DFT results

| Formula | Space group | System | Method | Electron work function [eV] |
|---|---|---|---|---|
| Ga2TeSe | R-3m | (11-20) surface, 4.0 Å film | DFT (PBEsol) | 4.91 |